Relaxed structures from a DFT study of interstitial H near the interface of amorphous Al2O3 on amorphous Si3N4

They can include metastable forms and reference structures, such as a clean host or a free molecule. Learned potentials proposed many of the starting structures, and made any amorphous part.

A periodic cell (Al104HN144O156Si108, charge -1), relaxed in HSE06:
513
Lattice="11 11 0 -11 11 0 0 0 22.616" pbc="T T T"
O 3.884 7.635 0.116
Si 0.861 17.193 0.142
O 0.101 4.751 0.222
Si 0.887 6.202 0.153
Si -5.179 12.147 0.228
Si 5.839 12.139 0.229
N -4.416 13.691 0.212
N 6.614 13.682 0.216
O 0.115 15.732 0.238
N 4.535 15.857 0.266
N -0.269 1.925 0.4
N 0.111 10.25 0.449
N -0.276 12.94 0.404
N 0.122 21.231 0.441
N 4.487 4.837 0.519
O 0.025 7.537 0.483
O 0 18.52 0.508
Si -0.862 8.892 0.71
Si 6.007 15.208 0.747
Si -0.874 19.886 0.716
Al -8.993 9.907 0.753
Al 1.987 9.903 0.792
N 2.291 14.228 0.773
Si -5.026 15.178 0.834
N 2.248 3.236 0.856
Al -2.219 13.396 0.946
Al -2.204 2.362 0.962
O -2.403 11.587 1.104
O 8.611 11.558 1.114
Si 3.167 12.747 1.076
Si -7.842 12.761 1.094
N 2.198 17.037 1.164
N 2.15 6.045 1.264
N -9.037 11.619 1.348
Si 3.153 15.622 1.269
Si 3.083 4.619 1.427
N -4.099 9.146 1.374
N 6.886 9.114 1.41
N 1.955 11.631 1.35
Si 3.303 18.32 1.402
Si 0.293 0.656 1.508
Si 0.285 11.674 1.514
Si 3.211 7.351 1.572
N -2.221 6.041 1.662
N -2.27 17.059 1.682
N -4.936 11.588 1.81
N 6.082 11.579 1.81
N -8.516 8.684 2.019
Si -3.505 10.715 1.978
Si 7.503 10.691 1.989
N 2.364 8.712 2.137
N -4.566 4.668 2.332
N -1.493 8.989 2.262
N -1.506 19.991 2.269
N -6.31 7.004 2.384
N -4.578 15.646 2.412
N 4.63 7.009 2.513
Si -5.145 8.354 2.513
N 4.042 12.883 2.549
Si -2.351 7.495 2.614
Si 5.808 8.354 2.561
N -6.962 12.893 2.567
Si -2.4 18.517 2.628
N -2.169 3.165 2.681
Si -2.853 4.746 2.659
N -2.17 14.176 2.681
Si -2.864 15.752 2.689
Si 4.897 11.417 3.042
N 3.679 15.491 2.962
N -0.082 0.317 3.145
N 3.618 4.501 3.108
N -6.17 9.591 3.121
N 4.781 9.615 3.111
Si -6.115 11.407 3.05
Si 5.073 5.445 3.226
N -0.091 11.339 3.151
Si 5.101 16.463 3.158
N -3.915 7.483 3.335
N 7.05 7.5 3.376
Si -7.809 9.288 3.457
Si 3.146 9.338 3.508
Si -1.305 10.136 3.583
Si 9.694 10.132 3.591
N -2.913 10.782 3.629
N 8.088 10.783 3.641
Si 3.365 13.948 3.714
Si -7.64 13.924 3.764
N -8.143 10.952 3.897
N 2.833 10.996 3.932
N 1.677 2.497 3.995
N -1.534 7.211 4.049
Si -9.668 11.83 4.05
N 1.677 13.535 3.97
N 0.351 4.926 4.133
Si 1.315 11.868 4.063
N 0.355 15.96 4.139
N -1.584 18.215 4.066
Si -2.141 3.115 4.437
N -2.578 4.974 4.444
Si -2.142 14.111 4.438
N -2.568 15.969 4.468
N -5.39 11.72 4.554
N 5.61 11.724 4.552
Si -0.859 5.823 4.691
Si -3.762 6.441 4.7
Si -0.871 16.836 4.698
Si -3.759 17.444 4.726
N -5.303 5.648 4.782
N -5.288 16.637 4.826
Si 0.705 3.571 4.985
Si -3.783 11.44 4.968
Si 7.216 11.446 4.976
Si 0.704 14.596 4.976
N -8.24 8.798 5.113
N 2.741 8.842 5.157
N -0.962 9.51 5.157
N -0.965 20.507 5.163
N -3.316 13.191 5.293
N 7.682 13.199 5.292
N 4.02 13.8 5.345
N -6.976 13.775 5.377
N -0.772 2.805 5.503
N -0.765 13.807 5.495
Si -1.671 7.982 5.589
Si -8.273 10.494 5.593
Si 2.7 10.538 5.619
Si -1.686 18.99 5.609
N -9.828 11.232 5.677
N 1.145 11.282 5.697
Si -6.103 12.382 5.912
Si 4.89 12.401 5.899
N -3.369 7.477 5.992
N -3.375 18.477 6.023
N -0.744 6.691 6.209
N -0.744 17.705 6.213
N -3.793 10.309 6.335
N 7.211 10.317 6.344
Si 5.2 5.531 6.437
Si -0.13 10.428 6.355
Si 5.202 16.532 6.412
Si -0.117 21.419 6.353
N 1.496 3.733 6.52
Si 2.949 7.853 6.501
N 1.496 14.74 6.513
Si 2.957 18.835 6.479
N -7.182 11.272 6.629
N 3.813 11.3 6.634
Si 3.166 3.441 6.707
N -6.367 7.241 6.717
N 4.619 7.244 6.731
Si 3.164 14.448 6.693
Si -3.821 13.903 6.81
Si 7.181 13.91 6.809
N -1.267 11.514 7.048
N 9.75 11.511 7.048
N 3.783 4.957 7.062
Si -3.816 8.67 7.08
Si 7.179 8.68 7.095
N 3.79 15.96 7.05
Si -0.963 2.176 7.171
N 1.845 6.743 7.243
N -4.945 12.635 7.189
N 6.049 12.648 7.182
Si -0.962 13.176 7.165
N 1.851 17.735 7.23
N -4.728 15.37 7.267
N 6.284 15.387 7.257
Si -2.64 10.697 7.538
Si 8.373 10.701 7.54
Si 0.166 6.508 7.572
N 0.453 9.436 7.62
Si 0.172 17.512 7.57
N 0.454 20.425 7.62
N -2.209 9.001 7.659
N 8.794 9.003 7.666
N -2.378 2.882 7.824
N -7.806 8.98 7.837
N -2.377 13.882 7.819
N 3.195 8.992 7.859
Si 0.876 3.929 8.141
N -7.508 13.523 8.134
N 3.492 13.536 8.128
Si 0.877 14.931 8.134
Si 2.933 5.841 8.247
Si -6.438 7.999 8.24
Si -7.472 11.831 8.224
Si 3.532 11.845 8.231
Si 2.939 16.841 8.241
Si 4.557 8.005 8.252
N 0.254 2.384 8.475
N -0.308 5.076 8.47
N 0.255 13.386 8.469
N -0.307 16.078 8.465
N -4.811 8.426 8.558
N 6.183 8.438 8.562
Si -0.834 8.866 8.611
Si -9.169 9.649 8.63
Si 1.828 9.661 8.637
Si -0.83 19.862 8.616
N -8.954 11.319 8.819
N 2.051 11.328 8.824
Si -4.735 12.113 8.828
Si 6.267 12.118 8.82
N -0.327 7.371 8.966
N -3.391 11.038 9.044
N 7.619 11.05 9.043
Si -4.964 15.059 9.033
Si 6.036 15.069 9.03
N -0.307 18.371 8.971
N 2.147 4.6 9.078
N 2.147 15.607 9.072
N 3.822 6.884 9.394
N -6.229 11.481 9.377
N 4.776 11.488 9.377
N 3.827 17.883 9.387
Si -2.711 3.25 9.481
Si -2.708 14.248 9.475
Si 3.261 3.429 9.597
N -3.498 4.816 9.586
N -4.295 13.55 9.577
N 6.701 13.556 9.569
Si 3.258 14.437 9.595
N -3.494 15.814 9.561
Si 1.186 1.537 9.678
Si 1.185 12.543 9.678
Si -0.419 6.039 9.949
Si -0.414 17.036 9.948
N -1.085 9.794 9.966
N -6.333 15.309 10.003
N 4.667 15.311 10.003
N -1.079 20.791 9.971
Si -4.802 8.44 10.294
Si 6.195 8.443 10.294
N 1.602 9.152 10.265
N 1.613 20.147 10.263
Si -2.615 10.329 10.429
Si 8.389 10.33 10.428
N 2.335 2.449 10.63
N 2.332 13.46 10.631
Al -7.925 8.118 10.697
Al 3.067 8.129 10.7
N -1.653 3.074 10.819
O -4.697 6.751 10.847
O 6.302 6.752 10.828
N -6.294 9.102 10.838
N 4.703 9.106 10.838
N -1.646 14.076 10.811
Si -3.331 5.742 10.907
O -1.786 6.197 10.918
Si 0.298 10.052 10.949
Si -6.414 10.845 10.944
Si 4.586 10.85 10.945
Si -3.331 16.744 10.876
O -1.79 17.206 10.902
N 0.272 0.836 10.968
Al 4.557 5.82 11.024
N 0.273 11.836 10.964
Al 4.576 16.809 11.039
Si 0.308 21.05 10.951
O 0.716 5.926 11.06
O 0.711 16.912 11.07
N -3.519 9.049 11.203
N 7.482 9.05 11.192
Si -1.159 1.6 11.561
Si -1.158 12.6 11.553
N -2.351 11.442 11.654
N 8.654 11.435 11.662
O 3.422 6.911 11.942
O -7.741 11.109 11.918
O 3.254 11.116 11.903
O 3.443 17.9 11.942
N -5.315 11.419 12.123
N 5.684 11.423 12.126
Al -8.335 12.761 12.307
Al 2.661 12.759 12.306
Al -1.765 3.996 12.426
O -3.324 4.979 12.443
O -0.018 9.591 12.418
Al -1.768 14.995 12.419
O -3.337 15.956 12.39
O 0.003 20.596 12.424
O 4.952 5.199 12.779
Al 0.952 5.802 12.755
O 4.972 16.177 12.809
Al 0.945 16.794 12.768
Al -3.636 11.293 12.883
Al 7.364 11.303 12.887
Al -3.686 8.457 12.98
Al 7.321 8.453 12.965
O -6.99 13.765 13.062
O 4 13.767 13.081
O -1.187 2.319 13.174
O -0.418 4.699 13.242
O -1.169 13.313 13.164
O 2.007 4.447 13.326
O -0.424 15.694 13.251
Al -6.236 10.227 13.395
Al 4.779 10.219 13.404
Al -5.64 12.749 13.432
Al 5.349 12.743 13.435
O 1.999 15.441 13.35
Al -6.685 7.243 13.473
O -4.822 7.236 13.48
Al 4.305 7.234 13.474
O 6.174 7.238 13.461
O 1.44 1.706 13.702
O 1.116 7.19 13.706
Al -1.051 9.703 13.723
O 1.442 12.692 13.703
O 1.141 18.191 13.703
Al -1.05 20.718 13.715
Al -4.495 5.488 13.83
O -2.115 8.255 13.809
Al -4.491 16.483 13.761
O -2.101 19.263 13.781
Al 0.657 3.371 13.907
Al 3.699 4.404 13.929
O 3.95 8.848 13.903
O -7.056 8.851 13.903
O -4.373 9.841 13.896
O 6.638 9.838 13.88
O -3.904 12.756 13.915
O 7.085 12.769 13.922
Al 0.642 14.349 13.906
Al 3.691 15.403 13.942
O -2.246 10.889 14.239
O 8.757 10.904 14.245
O -6.512 11.575 14.476
O 4.47 11.575 14.47
O 3.807 6.161 14.788
Al -2.177 12.681 14.826
Al 8.811 12.705 14.84
O 3.83 17.167 14.785
O 0.289 9.844 14.886
O -3.066 16.917 14.941
O 0.29 20.859 14.888
Al 0.887 8.179 15.032
Al -9.993 11.536 15.046
Al 1.014 11.516 15.048
O -5.024 15.231 15.04
Al 0.896 19.191 15.02
O -3.124 5.964 15.089
O 5.982 15.277 15.157
Al -2.18 7.417 15.412
O -2.208 14.388 15.442
Al -2.161 18.376 15.364
O -2.23 3.41 15.492
Al 7.492 10.243 15.546
O 3.404 3.662 15.618
Al -3.525 10.258 15.564
O -0.485 1.259 15.712
O 0.575 3.58 15.668
O -0.487 12.228 15.703
O 0.584 14.529 15.678
O 3.41 14.683 15.66
O -0.457 18.388 15.948
O -0.474 7.379 15.964
O -8.659 11.12 16.103
O 2.352 11.109 16.106
Al -3.502 15.528 16.075
Al -3.502 4.564 16.196
O 2.201 8.271 16.191
Al -6.735 11.247 16.196
Al 4.272 11.256 16.197
Al 3.112 17.758 16.248
O 2.209 19.277 16.197
Al 3.101 6.746 16.274
O 8.121 8.732 16.296
O -2.892 8.766 16.338
O 6.045 10.708 16.381
O 8.183 11.849 16.429
O -2.829 11.853 16.416
Al -6.005 14.444 16.441
O -4.966 10.672 16.451
Al 4.973 14.464 16.506
O 1.746 5.673 16.631
Al -0.911 14.557 16.627
O 1.763 16.673 16.571
Al -0.896 3.543 16.65
Al 2.01 3.921 16.682
Al 1.989 14.925 16.684
O -6.104 12.748 16.857
O 4.892 12.762 16.875
Al 0.155 6.268 17.189
Al 0.18 17.278 17.178
O -1.228 5.158 17.337
Al -8.676 9.716 17.269
Al 2.359 9.698 17.266
Al -4.372 12.326 17.284
Al 6.62 12.282 17.277
O -4.17 14.203 17.29
O -1.176 16.168 17.28
O -4.133 16.692 17.289
Al -1.083 11.802 17.357
Al 9.911 11.791 17.355
O 6.836 14.179 17.355
O -4.208 5.666 17.564
O 4.148 6.894 17.638
O -7.024 10.109 17.592
O 4.003 10.13 17.605
O 4.153 17.817 17.662
Al 5.892 6.993 17.931
O -1.408 13.485 17.95
O -1.407 2.467 17.964
O -6.436 15.136 17.981
O -1.445 10.19 18.065
O 9.542 10.173 18.053
O 4.567 15.146 18.098
O 1.465 3.329 18.239
Al -5.148 6.965 18.245
O 6.378 8.636 18.215
Al 8.2 8.936 18.206
Al -2.805 8.958 18.236
O -4.645 8.607 18.309
O 1.502 14.422 18.307
O 0.471 0.766 18.361
O 0.479 11.809 18.363
O 1.332 9.273 18.582
Al -5.58 10.112 18.623
O 1.323 20.252 18.596
Al 5.41 10.074 18.684
Al 6.33 15.314 18.741
Al -4.72 15.494 18.686
O 0.656 6.459 18.843
O -2.07 7.438 18.836
O -4.285 11.392 18.831
O 6.691 11.377 18.836
O 0.855 17.43 18.787
O -2.015 18.439 18.82
Al -0.025 10.287 19.28
Al 3.648 17.235 19.306
Al -0.049 21.261 19.274
Al 1.48 1.9 19.392
Al -1.747 5.765 19.372
O 5.697 6.099 19.418
Al 1.473 12.919 19.42
Al -1.863 16.783 19.42
Al -1.792 3.142 19.515
Al 3.916 6.274 19.499
Al -1.826 14.176 19.49
Al -6.99 14.383 19.524
O -3.099 15.48 19.544
O -3.062 4.471 19.6
O 2.923 4.809 19.738
O -7.731 12.792 19.666
O 3.262 12.803 19.711
Al 4.023 14.379 19.658
O -0.63 4.427 19.775
O -5.642 6.169 19.849
Al 1.292 7.824 19.833
O -0.678 15.493 19.752
Al 1.126 4.835 19.928
Al 1.087 15.81 19.905
Al 1.26 18.813 19.856
O 3.098 7.785 19.985
O 2.94 15.796 19.974
O 3.073 18.734 20.003
O 7.965 9.43 20.08
O -3.003 9.455 20.099
O -5.331 14.476 20.134
O -6.48 10.181 20.157
O 4.519 10.164 20.209
O 5.711 14.433 20.195
Al -3.105 11.309 20.298
Al 7.885 11.275 20.301
O -0.129 8.786 20.399
O -2.9 13.109 20.364
O 8.116 13.075 20.363
O -0.156 19.768 20.402
O 9.779 11.233 20.455
O -1.219 11.268 20.453
Al -1.78 8.178 20.599
Al -1.817 19.188 20.609
O -9.595 11.546 20.705
O 1.395 11.542 20.701
O 1.103 3.17 20.934
O 1.027 14.155 20.908
Al -7.672 11.374 20.957
Al 3.317 11.352 20.978
H 4.141 5.991 21.089
O -1.864 6.44 21.086
O 1.113 17.314 21.148
O -1.978 17.465 21.108
O 1.207 6.303 21.171
Al -6.899 8.722 21.172
Al 4.062 8.702 21.241
Al -3.851 14.426 21.189
Al 7.233 14.408 21.221
O -5.087 8.11 21.465
O 5.844 8.06 21.523
Al -0.066 0.513 21.693
Al -0.071 11.523 21.698
Al -5.663 6.351 21.843
O -4.261 11.08 21.794
O 6.745 11.053 21.805
O -8.121 9.787 21.889
O 2.836 9.802 21.913
O -4.149 5.274 22.21
Al 5.174 6.38 22.161
Al 7.015 9.216 22.193
Al -3.934 9.255 22.162
O -2.21 3.731 22.285
O -2.128 8.772 22.281
O -2.268 14.781 22.278
O -4.259 16.298 22.296
O -2.151 19.79 22.291
N -6.83 12.223 22.418
N 4.189 12.209 22.416
Al -2.255 5.483 22.522
O -7.077 7.463 22.487
Al -2.405 16.523 22.543
Si 0.794 3.265 22.575
Si 0.79 14.26 22.566
